Formula & Space group & Functional & net magnetic moment μ [μB/atom] \\
\hline
tetragonal Tc$_{2}$LaKO$_{6}$ & P4/mmm & r2SCAN+rVV10 & 0.00 \\
orthorhombic Zr$_{4}$HfSb$_{4}$ & Cmcm & DFT (r2SCAN) & 0.00 \\
tetragonal NaYSi$_{2}$O$_{8}$H$_{4}$ & I-4 & r2SCAN+rVV10 & 0.00 \\
CoIBr & I212121 & PBE0 & 0.00 \\
Ni2O(OH)3 & C2/m & DFT (r2SCAN) & 0.00 \\
triclinic VBrOF$_{6}$ & P-1 & r2SCAN+D4 & 0.00 \\
monoclinic Fe$_{2}$NaS$_{3}$ & P2$_{1}$/m & DFT (r2SCAN) & 0.00 \\
cubic Ni$_{4}$Nb$_{3}$Sb$_{4}$ & P-43m & DFT (PBE) & 0.00 \\